DFT results

B₃P₂Sb (Imm2) | DD-PBE0 | computed widest gap near the Fermi level 1.094 eV | computed gap between filled and empty levels 1.094 eV
Zr4Ru (I4/m), (101) surface, 12.1 Å film | HSE06 | density of states within about 0.2 eV of the Fermi level 0.764 states/eV per atom